Computed values

With PBE0-D3(BJ)//ωB97X-D3(BJ), we obtain for the gas-phase oxidative addition Rh(MeCp) + CH3OH → RhH(CH3O)(MeCp) (remark: the same calculation in ωB97M-V missed its lab check on activation energies) a ΔH‡(298 K) relative to separated reactants on the singlet surface of -3.5 kJ/mol.
With RPBE//r2SCAN+rVV10, we obtain for bare Rh(111) following chlorine adsorption, 4.0 × 10¹⁴ cm⁻² Cl added (0.75 nm² cell) (remark: r2SCAN+rVV10 missed its lab check on level shifts; r2SCAN+rVV10's magnetism here may be an artefact) a work function (WF) of 4.88 eV and a Δφ vs. the unmodified surface of -0.11 eV.
Calculations on an O atom (bonded to 1 In, 1 Ga and 1 Zn; 3.35 Å from the defect) at interstitial H (charge -1; as a hydroxyl; nearest metals Ga at 2.4 Å, Zn at 2.6 Å, In at 3.0 Å, Ga at 3.1 Å and Ga at 3.5 Å) in amorphous In-Ga-Zn oxide (In:Ga:Zn = 1:2:1) with r2SCAN meta-GGA (remark: not checked against measurements; a learned potential made the glass; it may ionize in a larger cell; metals trap two of the electrons, and in HSE06 such forms are almost never as stable as charge +1; without the cell's charged background, about 0.2 eV higher per unit of positive charge; with the core hole its sign may differ) yield an initial-state O 1s core-level shift (CLS) from the mean O binding energy in the defect-free film of -0.80 eV and an O 1s binding energy shift in the initial-state approximation, relative to the same atom without the defect of -0.41 eV.
Calculations on an O vacancy with added 2 H near the interface of amorphous Al2O3 on amorphous SiO2 (1.7 Å into the amorphous SiO2 from interface 1) with r2SCAN meta-GGA (remark: one site in one model; this method missed its lab check) yield an O-H bond length, charge state +2 of 0.982 Å, a harmonic O–H stretching wavenumber in charge state +2 of 3362 cm^-1, an anharmonic O-H stretch wavenumber, charge state +2 of 3087 cm^-1, a harmonic ω(O-D) at charge state +2 of 2447 cm^-1 and an anharmonic O-D LVM wavenumber, q = +2 of 2302 cm^-1.
With optB88-vdW//rev-vdW-DF2, we obtain for RuOF4 adsorbed on Ru(0001) precovered with 11.8 F per nm² (1.02 nm² cell) (remark: the same calculation in rev-vdW-DF2 missed its lab check on clean surfaces; it binds differently on the clean surface) an adsorption energy difference from the bare surface (positive if weaker) of 4.32 eV.
Calculations on Mn replacing Hf in tetragonal hafnium silicate (HfSiO4) (I41/amd, no. 141) (charge 0, spin 3/2, about C2v symmetry, nucleus: Mn with 6 O at 1.91 to 2.11 Å, part of the defect and with the most spin) with DD-PBE0 on HSE06 geometries yield a Voronoi spin population of the atom of 3.157 electrons.
With PBEsol on r2SCAN+rVV10 geometries, we obtain for P/N co-substituted rutile TiO2 (1 Ti-site P and 1 O-site N per 16 f.u.) (lowest arrangement found, stress-free, space group Cm, the ideal rutile cell's axes a ≤ b) (remark: not checked against measurements; the rutile cell is partly reconstructed; the rutile cell can't hold a distortion that may lower it) a ⟨Z*aa⟩ of O of -2.77 e, a mean Born effective charge Z*bb of O of -2.84 e, a Born effective charge along c averaged over all O ions of -3.44 e, a ⟨Z*aa⟩ of N of -3.82 e, a mean Born effective charge Z*bb of N of -1.46 e and a Born effective charge along c averaged over all N ions of -3.64 e.
Calculations on BH2OC(CH3)(CHC(CH3)(O))* → BH2* + acac* on Mo(110) (acac: acetylacetonate) with harmonic transition-state theory on RPBE//rev-vdW-DF2 (remark: a lower, chelated state may have been missed) yield a log10(kf/s⁻¹) at 200 °C of 8.5, a log10(kf/s⁻¹) at 300 °C of 9.4 and a log10(kf/s⁻¹) at 400 °C of 10.1.
Calculations on the recoil ejection of Ti(OH) from the surface of hydroxylated anatase TiO2(001), with 4.7 terminal OH per nm² (kick along the outward normal to the group Ti(OH) as a whole, which has 4 Ti-O bonds to the surface and whose Ti lies 2.25 Å below the highest atom, 1.28 nm² cell at 0 K, one trajectory after a recoil of 16.73 eV, the departing fragment being the kicked atoms with any ligands that hung on them, less any that have broken away) with r2SCAN molecular dynamics yield an upward displacement of the departing fragment at t = 7.63 fs of 0.53 Å, an upward displacement of the departing fragment at t = 15.18 fs of 1.01 Å, an upward displacement of the departing fragment at t = 24.36 fs of 1.53 Å, an upward displacement of the departing fragment at t = 34.78 fs of 2.01 Å, an upward displacement of the departing fragment at t = 48.9 fs of 2.52 Å and an upward displacement of the departing fragment at t = 67.44 fs of 3.02 Å.
Calculations on the reaction AlH(CH3)2* → AlH(CH3)* + CH3* on Al/Ir-terminated IrAl(110) precovered with 2.9 PF3 per nm² (1.02 nm² cell) with r2SCAN+rVV10//rev-vdW-DF2 (remark: this method puts whole depositions too far uphill; a bond is so stretched that an adsorbate may be little more than its pieces) yield a reaction energy with each species adsorbed separately of -0.42 eV.
With r2SCAN meta-GGA, we obtain for an O atom (bonded to 2 In and 2 Ga; 3.62 Å from the defect) at interstitial H (charge +1; as a hydroxyl; nearest metals In at 2.5 Å, Ga at 2.5 Å, Ga at 2.7 Å, Ga at 3.1 Å and Ga at 3.1 Å) in a-InGaO (In:Ga = 1:1) (remark: such values missed their lab check; a learned potential made the glass; includes a lasting rearrangement of the glass) a ¹⁷O quadrupolar coupling constant C_Q of -2.06 MHz and a quadrupolar asymmetry of 0.64.
Calculations on S replacing O in ordered Hf0.5Zr0.5O2 (Pc, no. 7) (polar orthorhombic phase, Hf and Zr in alternate (001) planes, charge -1, spin 1/2, on the O site with 1 Hf and 2 Zr at a mean 2.11 Å, about C1 symmetry, nucleus: Zr with 7 O at 2.01 to 2.34 Å, 3.83 Å from the atom with the most spin) with PBEsol on HSE06 geometries (remark: hardly checked against measurements for such a metal; the orbital term is left out, and may be large; the isotropic part lacks core polarization) yield an axial hyperfine parameter b of ⁹¹Zr (defined by A∥ = a + 2b) of 1.20 MHz.